Calculations on intermetallic TaNiCo4 (F-43m, no. 216) with mBEEF yield a mean density of states in a window of roughly ±0.2 eV centred on E_F of 1.089 states/eV per atom, a spin polarisation near the Fermi level of -59.26 % and a maximum spin magnetic moment on a single atom of 1.531 Bohr magnetons.
Calculations on In4GeS3 (I4/mmm) (at 2 GPa) with r2SCAN yield a mean density of states in a window of roughly ±0.2 eV centred on E_F of 0.249 states/eV per atom.